With DFT (LDA), we obtain for C4H10Se (space group P1, #1) a hole mass (harmonic mean over directions) of 3.718 m_e.